DFT results

Formula & Case & Theory & Remark & Result \\
\hline
(1̄11) facet of monoclinic HfO₂ bearing 2.3 terminal and 2.3 bridging hydroxyl (OH) groups per square nanometer & tricarbonyl(trimethylenemethane)ruthenium adsorbed on a full inhibitor layer of (dimethylamino)trimethylsilane (bound by SiMe3(NMe2) + H* → SiC3H9* + C2H7N; 3.1 per nm²), in-plane cell area 1.31 nm² & HSE06-D3(BJ)//r2SCAN+rVV10 & not checked against measurements & energy change on adsorption of the intact molecule (negative if bound) -0.47 eV \\
Si₀.₅Ge₀.₅(100) surface in which each Si–Ge dimer has OH on Si and H on Ge, with the OH alternating between the two sides of the row & reaction O-H* + MoOCl4 → O-MoOCl3* + HCl, in-plane cell area 1.22 nm² & r2SCAN+rVV10 & this method missed its lab check on barriers; one random arrangement of the alloy & ΔE_TS (vs. separated reactants) -1.03 eV \\
clean Co(0001) & reaction MoCl5 → MoCl5* (between the inhibitors) at a full inhibitor layer of butanal (bound by butanal → C4H7O* + ½ H2; 6.1 per nm²), less one molecule per cell,, 1.47 nm² slab cell, gas phase at 10 Pa & transition-state theory on optB88-vdW//r2SCAN+rVV10 & not checked against measurements; from a constrained structure, not a true saddle; the inhibitors move aside, over an unknown barrier; the reference layer relaxed to a lower form; the top may be a constrained point on the way into the layer; with estimated vibrations & log10 of the back-reaction rate constant in s⁻¹ at 400 °C 9.8 \\
amorphous SiO₂ with 4.1 OH per 100 Å² of surface & reaction O-H* + HfCl4 → O-HfCl3* + HCl at a full inhibitor layer of phenylphosphonic acid (bound by PhPO3H2 + OH* → PC6H6O3* + H2O; 3.4 per nm²), less one molecule per cell,, 1.45 nm² slab cell, gas phase at 10 Pa & transition-state theory on rev-vdW-DF2//r2SCAN+rVV10 & not checked against measurements; one patch of a glass that a learned potential made; the slab has a lower form; with estimated vibrations & log10 of the net turnover frequency in s⁻¹ at 150 °C, neglecting competing reactions -6.3; log10 of the net turnover frequency in s⁻¹ at 250 °C, neglecting competing reactions -2.6; log10 of the net turnover frequency in s⁻¹ at 350 °C, neglecting competing reactions -0.7 \\
amorphous WO3 with 4.1 OH per nm² (a model of tungsten's native oxide), carrying the product of O-H* + Ru(EtCp)(dmpd) → O-Ru(EtCp)* + Hdmpd & reaction Ru(EtCp)* + H2 → RuH(EtCp)* + H* (with that H on an atom that held the fragment), in-plane cell area 1.46 nm² & rev-vdW-DF2//r2SCAN+rVV10 & not checked against measurements; one patch of a glass that a learned potential made; the precursor's own reaction is doubtful; the reference surface relaxed to a lower form & ΔE_TS (vs. separated reactants) 0.86 eV; adsorbed-product state energy with respect to the isolated reactants 0.34 eV \\
clean Cu(110) & reaction [C6H5N]H* + Hf(NMe2)4 → [C6H5N]Hf(NMe2)3* + HNMe2 (Hf(NMe2)4 = tetrakis(dimethylamido)hafnium) at a full inhibitor layer of aniline (bound by aniline → C6H6N* + ½ H2; 3.7 per nm²), 1.08 nm² slab cell, gas phase at 10 Pa & transition-state theory on rev-vdW-DF2//r2SCAN+rVV10 & not checked against measurements; a lower path may exist; an unconfirmed saddle; with estimated vibrations & base-10 logarithm of the unimolecular rate constant from the adsorbed state in s⁻¹ at 250 °C -7.8 \\
clean Mo(110) & reaction MoO2Cl2 → MoOCl2* + O* at a full inhibitor layer of CF3C2H4SH (bound by CF3C2H4SH → C3H4SF3* + ½ H2; 5.9 per nm²), less one molecule per cell,, 1.54 nm² slab cell, gas phase at 10 Pa & transition-state theory on rev-vdW-DF2//r2SCAN+rVV10 & not checked against measurements; from a constrained structure, not a true saddle; the inhibitors move aside, over an unknown barrier; the reference layer relaxed to a lower form; the top may be a constrained point on the way into the layer; with estimated vibrations & base-10 logarithm of the unimolecular rate constant from the adsorbed state in s⁻¹ at 400 °C 4.1 \\
clean TiN(100) surface & MoO2Cl2 adsorbed on a full inhibitor layer of iodoethane (bound by EtI → C2H5* + I*; 1.7 per nm²), in-plane cell area 1.78 nm² & r2SCAN+rVV10 & - & minimum Cl(molecule)–Ti(surface) distance 2.41 angstrom; minimum O(molecule)–Ti(surface) distance 1.90 angstrom; Mo height of the precursor above the pristine layer's top heavy atom -0.4 angstrom; sum of the Bader net atomic charges over the adsorbed molecule -1.14 e \\
clean Ir(111) & reaction HfCp(NMe2)3 → Hf(NMe2)3* + C5H5* (HfCp(NMe2)3 = (cyclopentadienyl)tris(dimethylamido)hafnium), in-plane cell area 1.02 nm² & RPBE//r2SCAN+rVV10 & r2SCAN+rVV10 missed its lab check on barriers; crowded by its periodic images; the adsorbed molecule has a nearly broken bond & activation barrier from the adsorbed state 1.41 eV \\
bare W(110) & reaction [C6H5N]H* + Hf(NMe2)4 → [C6H5N]Hf(NMe2)3* + HNMe2 (Hf(NMe2)4 = tetrakis(dimethylamido)hafnium) at a full inhibitor layer of aniline (bound by aniline → C6H6N* + ½ H2; 2.7 per nm²), less one molecule per cell,, 1.48 nm² cell & r2SCAN+rVV10 & - & d_short(H-N) of the reacting pairs at the TS 1.23 angstrom; larger reactive H-N separation at the transition state 1.43 angstrom; d_short(Hf-N) of the reacting pairs at the TS 2.19 angstrom; larger reactive Hf-N separation at the transition state 3.92 angstrom \\
half-monolayer threefold-hollow O on W(110) in a 2×1 arrangement versus amorphous SiO₂ with 4.1 surface OH per nm² & initial uptake of MoOCl4 with no inhibitor, precursor partial pressure 10 Pa & transition-state theory on rev-vdW-DF2//r2SCAN+rVV10 (no better than guessing on published processes) & this method missed its lab check on sticking probabilities; first steps on ideal surfaces, not a film's selectivity; one patch of a glass that a learned potential made; the slab has a lower form; this approach missed its lab check on selectivity; uptake on O-covered W may be too high & decimal logarithm of the uptake-rate ratio O-covered W : SiO₂ at 250 °C 2.3; decimal logarithm of the uptake-rate ratio O-covered W : SiO₂ at 400 °C 2.9; decimal logarithm of the uptake-rate ratio O-covered W : SiO₂ at 550 °C 3.2 \\
bare Ru(0001) & reaction Ru(EtCp)2 → C14H17Ru* + H* (by C-H scission; Ru(EtCp)2 = bis(ethylcyclopentadienyl)ruthenium) at a full inhibitor layer of 1,3-diisopropylimidazol-2-ylidene (bound by IiPr → C9H15N2* + ½ H2; 1.9 per nm²), 1.57 nm² cell, gas at 10 Pa & transition-state theory on optB88-vdW//r2SCAN+rVV10 & not checked against measurements; with estimated vibrations & Arrhenius activation energy for reaction from the adsorbed state (250 °C) 1.23 eV; base-10 logarithm of the unimolecular rate constant from the adsorbed state in s⁻¹ at 250 °C 0.9; log10 of the back-reaction rate constant in s⁻¹ at 250 °C 8.8; log10 of the reactive sticking probability at 250 °C -9.8 \\
bare β-Mo2N(001) & reaction SiMe3(NMe2) → SiMe3* + NMe2* (SiMe3(NMe2) = (dimethylamino)trimethylsilane), 1.44 nm² slab cell, gas phase at 10 Pa & transition-state theory on r2SCAN+rVV10 & this method missed its lab check on sticking probabilities; r2SCAN+rVV10's magnetism here may be an artefact; the path was followed in a higher electronic state; the product can fall back, so it assumes a further step that takes 1 s; the slab has a lower form; with estimated vibrations & log10 of the net turnover frequency in s⁻¹ at 150 °C, neglecting competing reactions 0.1; log10 of the net turnover frequency in s⁻¹ at 250 °C, neglecting competing reactions -0.5; log10 of the net turnover frequency in s⁻¹ at 350 °C, neglecting competing reactions -2.9; log10 of the net turnover frequency in s⁻¹ at 450 °C, neglecting competing reactions -4.7 \\
amorphous TiO₂ with 4.1 OH per 100 Å² of surface & reaction Ru(acac)2(CO)2 → Ru(acac)(CO)2* + acac* (Ru(acac)2(CO)2 = bis(acetylacetonato)dicarbonylruthenium), in-plane cell area 1.46 nm² & ωB97M-V//r2SCAN+rVV10 & not checked against measurements; one patch of a glass that a learned potential made & reaction energy before product desorption, relative to the separated reactants, with the surface annealed -1.18 eV \\
clean NiAl(110) surface & reaction Ru(tmm)(CO)3 → C7H5O3Ru* + H* (by C-H scission; Ru(tmm)(CO)3 = tricarbonyl(trimethylenemethane)ruthenium), in-plane cell area 0.92 nm² & r2SCAN+rVV10 & - & Bader net atomic charge of the reacting Ni at the saddle point -1.12 e; Bader net atomic charge of the reacting Al at the saddle point 1.92 e; Bader net atomic charge of the reacting C at the saddle point -0.72 e; Bader net atomic charge of the reacting H at the saddle point -0.10 e \\
amorphous Ta₂O₅ with 4.7 OH per 100 Å² of surface & tricarbonyl(trimethylenemethane)ruthenium adsorbed on a full inhibitor layer of butylphosphonic acid (bound by BuPO3H2 + OH* → PC4H10O3* + H2O; 4.7 per nm²), in-plane cell area 1.27 nm² & rev-vdW-DF2//r2SCAN+rVV10 & not checked against measurements; one patch of a glass that a learned potential made; the slab has a lower form & energy change on adsorption of the intact molecule (negative if bound) -0.44 eV \\
amorphous Al₂O₃ with 7.2 OH per 100 Å² of surface & reaction O-H* + RuO4 → O-RuO3(OH)*, in-plane cell area 1.11 nm² & optB88-vdW//r2SCAN+rVV10 & r2SCAN+rVV10 missed its lab check on barriers; one patch of a glass that a learned potential made; the slab has a lower form & ΔE_TS (vs. separated reactants) 0.59 eV \\
bare cubic TaN(100), distorted & tetrakis(dimethylamido)hafnium adsorbed on a full inhibitor layer of (dimethylamino)trimethylsilane (bound by SiMe3(NMe2) → SiC5H14N* + ½ H2; 1.9 per nm²), less one molecule per cell,, 1.54 nm² cell, gas at 10 Pa & transition-state theory on optB88-vdW//r2SCAN+rVV10 & not checked against measurements; its electronic state is in doubt; the ideal slab's distortion is peculiar to this cell; with estimated vibrations & lg θ_eq for molecular adsorption at 250 °C, with no reactions considered -7.5 \\
bare C54 TiSi₂(001) surface & tricarbonyl(trimethylenemethane)ruthenium adsorbed on a full inhibitor layer of bis(dimethylamino)dimethylsilane (bound by SiMe2(NMe2)2 → SiC4H12N* + C2H6N*; 1.3 per nm²), less one molecule per cell,, in-plane cell area 1.57 nm² & r2SCAN+rVV10 & not checked against measurements; includes a rearrangement of the surface; the adsorbed molecule has taken so much charge that it has all but reacted; the slab has a lower form & energy change on adsorption of the intact molecule (negative if bound) -3.15 eV \\
a-Si₃N₄ with 4.3 NH₂/nm² and 4.3 NH/nm² & reaction N-H* + Y(MeCp)3 → N-Y(MeCp)2* + MeCpH (Y(MeCp)3 = tris(methylcyclopentadienyl)yttrium), in-plane cell area 1.16 nm² & r2SCAN+rVV10 & one patch of a glass that a learned potential made; the reference surface relaxed to a lower form; the slab has a lower form & d_TS(H–C) of the bond formed in the reaction 1.30 angstrom; d_TS(Y–N) of the bond formed in the reaction 2.36 angstrom; N–H separation at the saddle point for the bond that breaks 1.52 angstrom; smallest of the 5 scissile yttrium–carbon bond distances at the transition state 2.80 angstrom; longest yttrium–carbon distance in the transition state among the 5 such bonds broken in the reaction 3.21 angstrom; lower limit on the imaginary-mode wavenumber at the TS 843 cm⁻¹ \\
Si(100)-(2×1), with one H on each dimer atom & reaction MoOCl4 → MoOCl3* + Cl* (opening one of the surface's Si-Si bonds), 1.18 nm² cell, gas at 10 Pa & transition-state theory on rev-vdW-DF2//r2SCAN+rVV10 & this method missed its lab check on sticking probabilities; a higher saddle may lie on the way; a spin crossing wasn't calculated; an electron probably moves on adsorption; an unconfirmed saddle; from a constrained structure, not a true saddle; its electronic state is in doubt; the path was followed in a higher electronic state & log10 of the net turnover frequency in s⁻¹ at 150 °C, neglecting competing reactions -4.9; log10 of the net turnover frequency in s⁻¹ at 250 °C, neglecting competing reactions -3.9; log10 of the net turnover frequency in s⁻¹ at 350 °C, neglecting competing reactions -3.8; log10 of the net turnover frequency in s⁻¹ at 450 °C, neglecting competing reactions -4.8 \\
(0001) facet of hexagonal La₂O₃ bearing 10.0 hydroxyl (OH) groups per square nanometer & MoCl5 adsorbed, 1.20 nm² slab cell, gas phase at 10 Pa & transition-state theory on ωB97M-V//r2SCAN+rVV10 & not checked against measurements; includes a rearrangement of the surface; the slab has a lower form; the surface has many forms, and lower ones may exist & lg θ_eq for molecular adsorption at 250 °C, with no reactions considered 0.0 \\
clean Ru(0001) vs. amorphous InGaZnO₄ with 6.9 OH/nm² & initial uptake of RuO4 with no inhibitor, precursor partial pressure 10 Pa & transition-state theory on rev-vdW-DF2//r2SCAN+rVV10 (no better than guessing on published processes) & this method missed its lab check on sticking probabilities; first steps on ideal surfaces, not a film's selectivity; one patch of a glass that a learned potential made; the limits are for a further step that takes 1 s or no time; the slab has a lower form; this approach missed its lab check on selectivity; uptake on Ru(0001) may be too high & lower bound on the uptake rate on Ru(0001) relative to that on InGaZnO₄ at 150 °C, as log10 10.2; lower bound on the uptake rate on Ru(0001) relative to that on InGaZnO₄ at 250 °C, as log10 9.1; lower bound on the uptake rate on Ru(0001) relative to that on InGaZnO₄ at 350 °C, as log10 8.2; log10(uptake rate on Ru(0001) / uptake rate on InGaZnO₄) at 150 °C, upper limit 16.9; log10(uptake rate on Ru(0001) / uptake rate on InGaZnO₄) at 250 °C, upper limit 14.6; log10(uptake rate on Ru(0001) / uptake rate on InGaZnO₄) at 350 °C, upper limit 14.5 \\
bare WC(0001), ending in W & reaction Ru(EtCp)2 → C14H17Ru* + H* (by C-H scission; Ru(EtCp)2 = bis(ethylcyclopentadienyl)ruthenium) at a full inhibitor layer of (dimethylamino)trimethylsilane (bound by SiMe3(NMe2) → SiC4H12N* + CH3*; 1.1 per nm²), 0.88 nm² cell, gas at 10 Pa & transition-state theory on r2SCAN+rVV10 & not checked against measurements; an unconfirmed saddle; crowded by its periodic images; with estimated vibrations & Arrhenius activation energy for reaction from the adsorbed state (250 °C) 0.49 eV; log₁₀ of the Arrhenius prefactor for the surface reaction starting from the adsorbed state, in s⁻¹, at 250 °C 13.4; base-10 logarithm of the unimolecular rate constant from the adsorbed state in s⁻¹ at 250 °C 8.7 \\
bare CoSi₂(111) with the surface stacking sequence Si/Co/Si & reaction Hf(NMe2)4 → Hf(NMe2)3* + NMe2* (Hf(NMe2)4 = tetrakis(dimethylamido)hafnium) at a full inhibitor layer of butanethiol (bound by BuSH → C4H9S* + H*; 3.6 per nm²), less one molecule per cell,, in-plane cell area 1.10 nm² & r2SCAN+rVV10 & an unconfirmed saddle & Bader net atomic charge of the reacting Si at the saddle point 1.12 e; Bader net atomic charge of the reacting Hf at the saddle point 2.32 e; Bader net atomic charge of the reacting N at the saddle point -1.46 e \\
Ge(100)-(2×1), with one H on each dimer atom & Mo(CO)6 adsorbed, 1.28 nm² cell & rev-vdW-DF2//r2SCAN+rVV10 & not checked against measurements & energy change on adsorption of the intact molecule (negative if bound) -0.36 eV \\
AlN(0001), with NH2 on three in four of the top Al atoms and NH3 on the rest, carrying the product of Ru(PhEt)(Et-chd) → Ru(PhEt)* + Et-chd & reaction Ru(PhEt)* + H2 → Ru(H2)* + PhEt (with the co-reactant's H-H bond parted), 1.00 nm² cell, gas at 10 Pa & transition-state theory on HSE06-D3(BJ)//r2SCAN+rVV10 & not checked against measurements; a higher saddle may lie on the way; a lower path may exist; the polar slab has an unscreened field; the precursor's own reaction is doubtful & log10 of the reactive sticking probability at 250 °C -9.4 \\